Calculated properties

| crystal | symmetry | method | net magnetization [μB/atom] |
|---|---|---|---|
| La₂O₇Ti₂ | Cmc2₁ | r2SCAN meta-GGA | 0.00 |
| CdCl₃H₄N | Pnma | r²SCAN+rVV10 | 0.00 |
| B₆C₃ScTh₂ | P6/mmm | r2SCAN meta-GGA | 0.00 |
| AuTe₅Th | Cmcm | r²SCAN+rVV10 | 0.00 |
| Ge₂PaPd₂ | I4/mmm | r2SCAN meta-GGA | 0.00 |
| CaMg₃N₄Si | I4₁/a | r2SCAN meta-GGA | 0.00 |
| BrClSn | Pnma | r²SCAN+rVV10 | 0.00 |
| MgPt₂Si | P2₁ | r2SCAN meta-GGA | 0.00 |
| Sr2CaCd2 | I4/mmm | GGA-PBEsol | 0.00 |
| AcSn₄ | Cmmm | r2SCAN meta-GGA | 0.00 |
| rock-salt ClTl | - | optB86b-vdW | 0.00 |
| KLiO₂Zn | P3m1 | r2SCAN meta-GGA | 0.00 |